formula & symmetry & case & theory & remark & density of states within about 0.2 eV of the Fermi level [states/eV per atom] \\
\hline
KHg$_2$ (110) surface & Imma, #74 & 6.5 Å thick film & r2SCAN & doubtful & 0.545 \\
In (indium) & - & slab cut parallel to the (001) plane, approximately 14 Å thick, with Al on the outermost In sites & PBE & - & 0.512 \\